Computed values

rev-vdW-DF2 on r²SCAN+rVV10 geometries predicts that the reaction Si-O + H2 → Si-H + H-O of one molecule with one Si-O bond in standard-density a-SiO$_2$ network prepared by the bond-switch technique (attack on the Si of an SiO4 unit at one 1.64 Å bond chosen for a low saddle point, leaving O shared by 2 Si with a bridging angle of 129°) (remark: barely checked against measurements; the glass is a bond-switching model; probably about 0.2 eV too low, to judge by coupled cluster on molecules) has a barrier height ΔE‡ relative to the infinitely separated molecule and glass of 1.96 eV and a reaction barrier measured from the molecule's most stable state beside the bond of 2.05 eV. r²SCAN+rVV10 predicts that the reaction B-N + H2S → B-SH + H-N of one molecule with one B-N bond in non-crystalline sp² BN (lowest value found among bonds of this type) (remark: barely checked against measurements; the glass is a bond-switching model; probably about 0.2 eV too low, to judge by coupled cluster on molecules) has a barrier height ΔE‡ relative to the infinitely separated molecule and glass of 0.11 eV. HSE06-D3(BJ)//r²SCAN+rVV10 gives the etch step (*N)3Si(NH2) + HF(g) + NH3(g) → (*N)3SiF + NH3(g) + NH3(g) (HF replacing NH2, with NH3 as the proton's relay) on a-Si$_3$N$_4$ with 4.3 NH$_2$/nm² and 4.3 NH/nm² (Si center with Si-N distances of 1.73, 1.73, 1.79 and 1.79 Å before reaction, 1.73 Å bond cleaved, 1.16 nm² simulation cell) (remark: r2SCAN+rVV10 missed its lab check on barriers; its edge-sharing tetrahedra may be unusually reactive; one patch of a glass that a learned potential made; one site of one small amorphous model; the surface is metastable, as it has a lower form) a ΔE$_{TS}$ vs. isolated reactants of -0.25 eV and a reverse barrier from the adsorbed products of 1.37 eV. r²SCAN+rVV10 gives the reaction O-H* + GaMe3 → O-GaMe2* + CH4 (first ligand exchange) on hydroxylated monoclinic HfO2(-111), with 2.3 terminal OH, 2.3 bridging OH and 2.3 H2O per nm² (1.31 nm² cell) (remark: this method missed its lab check on barriers) an energy of the transition state above the separated reactants of -0.38 eV and a reverse barrier from the adsorbed products of 1.97 eV. r²SCAN on r²SCAN+rVV10 geometries predicts that the reaction Si-O + H2S → Si-SH + H-O of one molecule with one Si-O bond in amorphous SiO2 with one OH group to six Si (modelled as Si36O75H6) (at one 1.61 Å bond picked as typical, with the attacked Si bonded to 4 O, and the leaving O to 2 Si at an angle of 156° to the bond) (remark: barely checked against measurements; the glass is a bond-switching model; probably about 0.2 eV too low, to judge by coupled cluster on molecules) has a barrier height ΔE‡ relative to the infinitely separated molecule and glass of 2.62 eV and a reaction barrier measured from the molecule's most stable state beside the bond of 2.49 eV. r²SCAN+rVV10 predicts that the reaction Si-Si + HCl → Si-Cl + H-Si of one molecule with one Si-Si bond in Si-rich a-SiN:H with 13 at.% H (Si$_{52}$N$_{56}$H$_{16}$ model) (at one 2.43 Å bond picked for a low transition state, with the attacked Si bonded to 1 H, 2 N and 1 Si, and the leaving Si to 3 N and 1 Si at angles of 91°, 98° and 145° to the bond) (remark: barely checked against measurements; the glass is a bond-switching model; probably about 0.2 eV too low, to judge by coupled cluster on molecules) has a barrier height ΔE‡ relative to the infinitely separated molecule and glass of 0.78 eV and a reaction barrier measured from the molecule's most stable state beside the bond of 1.24 eV. r²SCAN+rVV10 predicts that the reaction P=O + H2 → P(H)-OH of one molecule with one P=O bond in B- and P-doped silica glass with B:P:Si = 3:2:14 (simulated as Si$_{28}$B$_6$P$_4$O$_{75}$) (at one 1.46 Å bond picked for a low transition state, with the attacked P bonded to O at 1.46, O at 1.55, O at 1.57 and O at 1.57 Å, and the double bond's O to 1 P) (remark: barely checked against measurements; the glass is a bond-switching model; probably about 0.2 eV too low, to judge by coupled cluster on molecules; the highest of 2 saddles; a higher saddle may lie on the way) has a barrier height ΔE‡ relative to the infinitely separated molecule and glass of 1.47 eV and a reaction barrier measured from the molecule's most stable state beside the bond of 1.25 eV. RPBE//r²SCAN+rVV10 gives the etch step (*Si)3Si• + PF5(g) → (*Si)3SiF + PF4(g) (the dangling bond taking F from PF5) on Si(111):F with one F per top Si (1.15 nm² slab cell) (remark: r2SCAN+rVV10 missed its lab check on barriers; a structure isn't fully relaxed; semilocal DFT tends to lower or remove radicals' barriers) a ΔE$_{TS}$ (relative to the separated reactants) of 1.32 eV. PBE0-D3(BJ) on r²SCAN+rVV10 geometries gives the reaction Si-CH3 + HBr → Si-Br + CH4 of one molecule with one Si-CH3 bond in hydrogenated amorphous silicon-carbon alloy (a-SiC:H) with 42 at.% H (model composition Si$_{40}$C$_{44}$H$_{60}$) (at one 1.89 Å bond picked as typical, with the attacked Si bonded to 3 C and 1 Si, and the leaving C to 3 H and 1 Si at angles of 107°, 107° and 119° to the bond) (remark: barely checked against measurements; the glass is a bond-switching model; probably about 0.2 eV too low, to judge by coupled cluster on molecules; the highest of 2 saddles) a barrier height ΔE‡ relative to the infinitely separated molecule and glass of 1.22 eV and a reaction barrier measured from the molecule's most stable state beside the bond of 1.83 eV. r²SCAN on r²SCAN+rVV10 geometries predicts that the reaction La-O + NH3 → La-NH2 + H-O of one molecule with one La-O bond in amorphous La2Si2O7 (at one 2.64 Å bond picked as typical, with the attacked La bonded to 8 O, and the leaving O to 1 Si and 3 La at angles of 94°, 98° and 113° to the bond) (remark: barely checked against measurements; a learned potential made the glass; other bonds change too; probably about 0.2 eV too low, to judge by coupled cluster on molecules; the search is unsure in glasses with a metal; the attacked bond doesn't fully break; a higher saddle may lie on the way) has a barrier height ΔE‡ relative to the infinitely separated molecule and glass of 1.99 eV and a reaction barrier measured from the molecule's most stable state beside the bond of 1.57 eV. r²SCAN+rVV10 gives the reaction Si-N + HCl → Si-Cl + H-N of one molecule with one Si-N bond in amorphous Si4O5N2 (mean over 3 typical bonds) (remark: barely checked against measurements; a learned potential made the glass; probably about 0.2 eV too low, to judge by coupled cluster on molecules; many such bonds gave no path; at some sites the attacked bond doesn't fully break; at some sites a higher saddle may lie on the way) a barrier height ΔE‡ relative to the infinitely separated molecule and glass of 1.27 eV and a reaction barrier measured from the molecule's most stable state beside the bond of 1.28 eV. rev-vdW-DF2 on r²SCAN+rVV10 geometries gives the reaction As-As + HCl → As-Cl + H-As of one molecule with one As-As bond in amorphous As2Se3 (lowest found in a search over such bonds) (remark: barely checked against measurements; a learned potential made the glass; probably about 0.2 eV too low, to judge by coupled cluster on molecules; a higher saddle may lie on the way) a barrier height ΔE‡ relative to the infinitely separated molecule and glass of 0.40 eV. PBE0-D3(BJ) on r²SCAN+rVV10 geometries predicts that the reaction Al-O + H2O → Al-OH + H-O of one molecule with one Al-O bond in non-crystalline LaAlO$_3$ (attack on Al in one AlO4 unit, breaking a representative 1.73 Å bond to O with 2 Al and 2 La neighbors at 84°, 118° and 131° to that bond) (remark: barely checked against measurements; a learned potential made the glass; other bonds change too; probably about 0.2 eV too low, to judge by coupled cluster on molecules; the search is unsure in glasses with a metal; the attacked bond doesn't fully break) has a barrier height ΔE‡ relative to the infinitely separated molecule and glass of 1.08 eV. rev-vdW-DF2 on r²SCAN+rVV10 geometries gives the reaction In-O + NH3 → In-NH2 + H-O of one molecule with one In-O bond in amorphous In2O3 (at one 2.21 Å bond picked for a low transition state, with the attacked In bonded to 5 O, and the leaving O to 4 In at angles of 86°, 94° and 146° to the bond) (remark: barely checked against measurements; a learned potential made the glass; other bonds change too; probably about 0.2 eV too low, to judge by coupled cluster on molecules; the search is unsure in glasses with a metal; counted from a lower form of the glass) a barrier height ΔE‡ relative to the infinitely separated molecule and glass of 1.11 eV. r²SCAN+rVV10 gives the reaction Ge-O + CH3OH → Ge-OCH3 + H-O of one molecule with one Ge-O bond in amorphous GeO2 (mean over 3 typical bonds) (remark: barely checked against measurements; a learned potential made the glass; probably about 0.2 eV too low, to judge by coupled cluster on molecules; at some sites the attacked bond doesn't fully break; at some sites a higher saddle may lie on the way) a barrier height ΔE‡ relative to the infinitely separated molecule and glass of 0.79 eV. r²SCAN on r²SCAN+rVV10 geometries predicts that the reaction Si-O + HCl → Si-Cl + H-O of one molecule with one Si-O bond in borosilicate glass with an atomic ratio B:Si = 4:15 (modeled as Si$_{30}$B$_8$O$_{72}$) (one 1.63 Å bond screened for low product energy, nearest neighbours 4 O for the attacked Si and 1 B plus 1 Si for the leaving O, whose bond angle is 137°) (remark: barely checked against measurements; the glass is a bond-switching model; probably about 0.2 eV too low, to judge by coupled cluster on molecules) has a barrier height ΔE‡ relative to the infinitely separated molecule and glass of 1.41 eV and a reaction barrier measured from the molecule's most stable state beside the bond of 0.49 eV.